[r2SCAN+rVV10] Pb2SnFeO6 (R3) (remark: doubtful: the cell and its end members may not have kept one structure): mixing energy relative to FePbO3 and SnPbO3 in the R-3 structure = 29.51 meV atom⁻¹